According to TASK, Ni_Cr (site 1 of 2) in CaCrF5 (calcium chromium fluoride) (space group C2/m, No. 12) (1 out of 4) (remark: doubtful) has a net magnetic moment of the simulation cell (spin only) of 0.237 Bohr magnetons and a max. atomic spin moment ms of 2.908 Bohr magnetons.

At the r²SCAN+D3(BJ) level, S_W^{×} (3-fold site) in S5Te3V2W2 (space group Pm, No. 6) (24 atoms/cell) shows an average outward breathing displacement of the defect's nearest neighbours of 0.117 Å and a max. displacement of host atoms of 1.487 Å.

At the DFT (PBEsol) level, Pd4AgAu3Zn2 intermetallic (space group Amm2, No. 38) shows a K0 of 170 GPa.

According to hybrid DFT (HSE06), a neutral Li interstitial in Cd8SeTe7 (space group Fmm2) (32-atom cell) has a calculated largest gap near EF of 1.392 eV and a calculated highest occupied to lowest unoccupied eigenvalue gap of 0.000 eV.